DFT results

DFT-HSE06 predicts that a Hf atom (bonded to 6 O at 1.96 to 2.19 Å; 1.2 Å into the amorphous HfO2 from the SiO2/HfO2 interface nearest the channel's lower face) in a stack of HfO2/SiO2 on Si(001) (model 2) (remark: one small model of the interface) has a ground-state intrinsic atomic orbital charge q_IAO of Hf of 1.59 e.